DFT results

Q: What does r2SCAN+rVV10 give for ZrO2:Y,Mo (6.25 and 3.12 cat%, respectively) in the monoclinic P21/c phase (stress-free, one quasi-random Zr29Y2MoO64 cell)?
A: The average transverse effective charge Z*T of Y is 3.99 e, the average transverse effective charge Z*T of Zr is 5.32 e, the average transverse effective charge Z*T of Mo is 6.36 e and the average transverse effective charge Z*T of O is -2.64 e.